| Crystal | Space group | System | Theory | Remark | Result |
|---|---|---|---|---|---|
| HfIrPdAl | F-43m | - | DFT (r2SCAN) | - | plasma frequency 5.11 eV; rms Fermi velocity 5.68 ×10⁵ m/s; resistivity times mean free path 11.3 ×10⁻¹⁶ Ω m² |
| SrCuBiSb | P4/nmm | - | r2SCAN+rVV10 | - | theoretical band gap 0.00 eV |
| yttrium platinum phosphide Y2Pt4P3 | I-4m2 | - | DFT (r2SCAN) | - | colour CIELAB (L*) 71; colour CIELAB (a*) 2; colour CIELAB (b*) -1; colour CIELAB (C*) 2 |
| Pb3O2(SO3) | Cmc2_1 | - | r2SCAN+rVV10 | - | electron mass within layers 1.4 m_e; electron density of states mass 1.4 m_e; effective density of conduction states at 300 K 4.3e+19 per cm³; distance to the next conduction band 0.00 eV; hole mass 4.1 m_e; hole mass within layers 2.9 m_e |
| MgZn2Al intermetallic | P4/mmm | - | DFT (r2SCAN) | - | colour CIELAB (L*) 94; colour CIELAB (a*) -1; colour CIELAB (b*) -1; colour CIELAB (C*) 1 |
| CePaN2Se | I4mm | - | hybrid DFT (HSE06) | - | theoretical least direct gap 1.54 eV |
| C4H20B6N2O14 | P-1 | - | r2SCAN+rVV10 | - | mean Bader charge (C) 0.30 e; mean Bader charge (H) 0.39 e; mean Bader charge (B) 2.43 e; mean Bader charge (O) -1.52 e; mean Bader charge (N) -1.16 e |
| potassium tetraperoxochromate(V) (K3Cr(O2)4) | I-42m | - | DFT (r2SCAN) | - | elastic constant (C11) 90.1 GPa; elastic constant (C12) 27.6 GPa; elastic constant (C13) 19.2 GPa; elastic constant (C33) 60.7 GPa; elastic constant (C44) 15.9 GPa; elastic constant (C66) 17.2 GPa |
| nickel platinum telluride NiPtTe4 | P2/m | - | r2SCAN+rVV10 | - | width of hyperbolic range 0.00 eV; mean interband ε2 from 800 to 2500 nm 42 |
| barium dysprosium iron oxide BaDyFe4O7 | P1 | - | r2SCAN+U | 4f levels left out | theoretical least direct gap 1.70 eV |
| Ag2InAsS4 | P1 | - | DFT (r2SCAN) | - | volume 21.0 Å³/atom |
| double perovskite La2MgHfO6 | - | - | DFT (r2SCAN) | - | electrons per atom (filled shells, La 5d) 1.2; band centre from the valence band top (filled shells, La 5d) -2.14 eV; electrons per atom (filled shells, La 4f) 0.2; band centre from the valence band top (filled shells, La 4f) -1.23 eV; electrons per atom (filled shells, Hf 5d) 1.7; band centre from the valence band top (filled shells, Hf 5d) -2.55 eV |
| Y3HfRh4 intermetallic | P4/mmm | - | DFT (r2SCAN) | - | electrons per atom (filled shells, Y 4d) 2.0; band centre from the Fermi level (filled shells, Y 4d) -2.62 eV; electrons per atom (filled shells, Hf 5d) 2.8; band centre from the Fermi level (filled shells, Hf 5d) -3.21 eV; electrons per atom (filled shells, Rh 4d) 8.4; band centre from the Fermi level (filled shells, Rh 4d) -2.72 eV |
| Fr2NaSbBr6 | Fm-3m | - | r2SCAN+rVV10 | - | electrons per atom (filled shells, Sb 5s) 2.0; band centre from the valence band top (filled shells, Sb 5s) -7.39 eV; electrons per atom (filled shells, Sb 5p) 2.1; electrons per atom (filled shells, Br 4p) 5.6; band centre from the valence band top (filled shells, Br 4p) -1.81 eV |
| La2ScPt4Al3 intermetallic | P-4m2 | - | DFT (r2SCAN) | - | mean Bader charge (La) 1.60 e; mean Bader charge (Sc) 1.52 e; mean Bader charge (Pt) -2.45 e; mean Bader charge (Al) 1.70 e |
| cesium molybdenum oxide Cs2Mo3O10 | C2/c | - | DFT (r2SCAN) | - | electron density of states mass 15 m_e; effective density of conduction states at 300 K 1.5e+21 per cm³; distance to the next conduction band 0.00 eV; hole mass 12 m_e; hole density of states mass 9.3 m_e; effective density of valence states at 300 K 7.1e+20 per cm³ |
| SrIrGa4 intermetallic | Pmma | - | DFT (r2SCAN) | - | volume 19.5 Å³/atom |
| yttrium iridium aluminum germanide Y3IrAl3Ge2 | P-62m | 193Ir Mössbauer spectrum | DFT (r2SCAN) | - | isomer shift against Ir metal (Ir) 0.74 mm/s |
| RbK3P2O7 | C222_1 | - | DFT (r2SCAN) | - | hole mass (along b) 11 m_e; hole mass (along a) 16 m_e; hole mass (along c) 39 m_e |
| yttrium indium bromide YIn3Br6 | P2_1/c | - | r2SCAN+rVV10 | - | nearest neighbours (Y–Br) 2.79 Å; nearest neighbours (In–Br) 3.15 Å |
| sodium protactinium oxide Na4PaO5 | I4/m | - | DFT (r2SCAN) | - | states at the Fermi level per eV per atom of its element (Pa 6d) 0.010; states at the Fermi level per eV per atom of its element (Pa 5f) 0.56; states at the Fermi level per eV per atom of its element (O 2p) 0.80 |
| SrMgGa2Si | Imm2 | - | DFT (r2SCAN) | - | interband ε2 (3 eV) 19; interband ε2 (5 eV) 5.8 |
| NaLaNiWO6 | P2_1/m | - | r2SCAN+U | - | electrons per atom (filled shells, W 5d) 3.0; band centre from the valence band top (filled shells, W 5d) -4.43 eV; electrons per atom (filled shells, O 2p) 4.9; band centre from the valence band top (filled shells, O 2p) -2.47 eV |
| Mg3Ni2Ga9 intermetallic | Immm | - | DFT (r2SCAN) | - | interband ε2 (3 eV) 22; interband ε2 (5 eV) 6.3 |